Simulation summary

| Crystal | Symmetry | System | Method | Remark | Surface energy γ [J/m2] |
|---|---|---|---|---|---|
| K2CaSn2S4(010) surface | C2/m | 4.0 Å film | HSE06 hybrid DFT | - | 0.25 |
| MnFe2Ni(110) surface | P4mm | 3.4 Å film | HSE06 hybrid DFT | doubtful: it includes the strain energy of another functional's geometry | 0.92 |
| WCrFeAl(110) surface | F-43m | 4.1 Å film | DFT (PBEsol) | - | 2.62 |
| Zr2WVC4 | R3m | (11-20) surface, 7.9 Å film | r2SCAN meta-GGA | - | 2.81 |
| ordered Mg0.25Zn0.75S0.25Se0.75(11-20) surface | P3m1 | 4.0 Å film | r2SCAN meta-GGA | - | 0.35 |
| MgIn2(001) surface | C2/c | 6.9 Å film | r2SCAN meta-GGA | - | 0.65 |
| MgNiP | P4/nmm | (100) surface, 9.4 Å film | HSE06 hybrid DFT | doubtful: it includes the strain energy of another functional's geometry | 1.15 |
| Zr2Pt2AlBi(110) surface | I-42d | 11.2 Å film | HISS+SOC | doubtful: it includes the strain energy of another functional's geometry | 1.84 |
| Au6Ag5Cu(001) surface | Immm | 6.1 Å film | PET-OMAD-S (machine-learned potential) | - | 1.21 |
| Nb3VN4 | P3m1 | (11-20) surface, 6.2 Å film | r2SCAN meta-GGA | - | 1.44 |
| AgSnSb | F-43m | (110) surface, 11.9 Å film | WC | doubtful: it includes the strain energy of another functional's geometry | 0.52 |
| NpFe2Si2(100) surface | I4/mmm | 3.9 Å film | SevenNet-0 (machine-learned potential) | - | 1.95 |
| TiTaMo4(010) surface | Cmmm | 19.1 Å film | DFT (PBEsol) | - | 4.13 |
| Ti2VGe2(100) surface | P4/mbm | 13.1 Å film | r2SCAN meta-GGA | - | 2.18 |
| ZnAlAsS(11-20) surface | R3m | 7.8 Å film | DFT-LDA | doubtful: it includes the strain energy of another functional's geometry | 0.78 |
| Ti3Pt3Ge2Si(100) surface | Imm2 | 4.2 Å film | r2SCAN+SOC | doubtful: it includes the strain energy of another functional's geometry | 2.04 |
| NaLuSe2 | R-3m | (11-20) surface, 6.0 Å film | DFT (PBEsol) | - | 0.88 |
| Hf2CSe MAX phase(11-20) surface | - | 5.1 Å film | DFT (PBEsol) | - | 2.36 |
| BeTlCl3(110) surface | C2/m | 20.4 Å film | r2SCAN meta-GGA | - | 0.13 |
| LaZrTe3(110) surface | C2/m | 7.8 Å film | r2SCAN meta-GGA | - | 0.49 |
| MnTe2 (manganese ditelluride) | Pa-3 | (001) surface plane, 6.3 Å film | SevenNet-l3i5 (machine-learned potential) | - | 0.24 |
| Hf3Ir2RhAl3(10-10) surface | P-62m | 12.4 Å film | DFT (PBEsol) | - | 2.41 |
| MnAuZn2 | I-4m2 | (100) surface, 8.0 Å film | DFT (PBEsol) | - | 1.45 |
| V2Mo5(100) surface | C2/m | 9.6 Å film | vdW-DF3-opt1 | doubtful: it includes the strain energy of another functional's geometry | 3.51 |
| Ti2MoCu(110) surface | P4/mmm | 4.5 Å film | EAM (force field) | - | 1.67 |
| Y3Ru2Au(110) surface | P4/mmm | 9.6 Å film | SevenNet-l3i5 (machine-learned potential) | - | 0.90 |
| Zr3Pd5(110) surface | P4/mmm | 9.7 Å film | r2SCAN meta-GGA | - | 1.54 |
| BaZnO2 (barium zincate) | Pna2_1 | (010) surface plane, 3.7 Å film | HSE12 | doubtful: it includes the strain energy of another functional's geometry | 0.42 |
| Y4AuAl3(110) surface | P4/mmm | 7.6 Å film | r2SCAN+SOC | doubtful: it includes the strain energy of another functional's geometry | 1.16 |
| Mg6AuZn(100) surface | I4/mmm | 9.1 Å film | MACE-MPA-0 (machine-learned potential) | - | 0.68 |
| RhPd5(010) surface | Cmmm | 17.4 Å film | HSE06 hybrid DFT | doubtful: it includes the strain energy of another functional's geometry | 1.43 |
| In4N3As(11-20) surface | P3m1 | 7.3 Å film | N12 | doubtful: it includes the strain energy of another functional's geometry | 0.59 |